When Sc5Co4In (P4/mmm) is calculated with DFT (LDA), the DOS near EF (about ±0.2 eV) is 0.510 states/eV per atom and the maximum site-projected spin moment is 0.000 μ_B. We ran hybrid DFT (HSE06) on SrCu3Ge4O12 (Im-3) and found that its maximum site-projected spin moment is 0.733 μ_B. We ran SevenNet-l3i5 (machine-learned potential) on BaCdSn2O6 (R32) and found that its ΔHf is -1.7 eV atom⁻¹. When orthorhombic Fe₂O₂ScY₅ (Amm2, No. 38) (on the lattice of Y5ScGa2O2) is calculated with DFT (r2SCAN), the DOS near EF (about ±0.2 eV) is 0.635 states/eV per atom, the spin polarization near EF is -5.68 % and the maximum site-projected spin moment is 2.497 μ_B. We ran hybrid DFT (HSE06) on hexagonal La₂O₆ScY (P6̄m2, No. 187) (-2% uniaxial strain along [0001]) and found that its mean lateral strain ε_lat is 0.392 %. We ran r²SCAN+SOC on orthorhombic Al₄AsN₂Sb (Pmm2, No. 25) (-1% biaxial strain in the (100) plane) and found that its theoretical bandgap is 0.0 eV. When tetragonal Hf₂LaNaO₆ (P4/mmm, No. 123) is calculated with DFT (r2SCAN), the ρ_calc is 7.552 g/cm^3, the average nearest-neighbour interatomic distance is 2.192 Å, the unit-cell parameter a is 4.052 Å, the unit-cell edge length c is 8.234 Å and the mean bond length between the Hf site and its 6 nearest neighbours is 2.050 Å. When rhombohedral InLaS₂ (R3̄m, No. 166) (+3% biaxial strain in the (0001) plane, other dimensions held) is calculated with hybrid DFT (HSE06), the electron effective mass m* is 0.83 m₀.